Simulation summary

Os₃TiZrSc (P6₃mc, hexagonal) | r2SCAN+rVV10 | adhesion energy per unit area on MgO(001) at the r²SCAN+rVV10 level 1.23 J m⁻² | wetting ratio Wad/2γ with MgO(001) (r²SCAN+rVV10) 0.22
CsCl-type CoHf, partner: MgO(001) | r2SCAN+rVV10 | adhesion energy per unit area on MgO(001) at the r²SCAN+rVV10 level 1.66 J m⁻²
ordered Hf₀.₅Ti₀.₅C (R3̄m, rhombohedral), partner: MgO(001) | r2SCAN+rVV10 | adhesion energy per unit area on MgO(001) at the r²SCAN+rVV10 level 2.38 J m⁻²
hexagonal Laves phase Be₂W, partner: MgO(001) | r2SCAN+rVV10 | adhesion energy per unit area on MgO(001) at the r²SCAN+rVV10 level 1.26 J m⁻² | wetting ratio Wad/2γ with MgO(001) (r²SCAN+rVV10) 0.16